We ran PBE0-D3(BJ)//ωB97X-D3(BJ) on the gas-phase dissociative electron attachment e⁻ + SiMe3(dmae) → SiMe2(dmae)⁻ + CH3 (dmae: 2-dimethylaminoethoxo) (remark: not checked against measurements) and found that its 0 K thermochemical limit for the reaction is 2.96 eV.
We ran RPBE + a wind-force scattering model on the Ir solute–vacancy exchange jump into a neighboring Ta site of Ta (space group Im3̄m, No. 229) (2.86 Å hop along (0.5, 0.5, 0.5) in fractional coordinates) (remark: the same calculation in r2SCAN missed its lab check; its sign is often wrong in transition metals) and found that its electron-wind parameter K = ρZ_wind for I ∥ jump vector, counted negative when the wind drives the atom along the electron flow is 68 μΩ·cm.
We ran DFT-HSE06 on a V_In center in bixbyite In₂O₃ (6-fold O-coordinated In site, mean distance 2.18 Å, total magnetic moment 1 μB for q = -2 and 0 μB for q = -3, metastable configuration for q = -2) (remark: one charge is never the lowest (negative U)) and found that its (2-/3-) thermodynamic transition level above the valence band edge is 1.74 eV and its (2-/3-) thermodynamic transition level below the conduction band edge is 0.86 eV.
When Cl in place of one Pd atom 4.5 Å below the Pd(111) surface is calculated with rev-vdW-DF2, the height of Cl relative to the top atomic plane of the clean surface is -4.76 angstrom, the off-center displacement of Cl is 0.26 angstrom, the Cl–Pd nearest-neighbour distance is 2.59 angstrom, the Cl Bader charge is -0.32 e and the maximum host-atom displacement is 0.05 angstrom.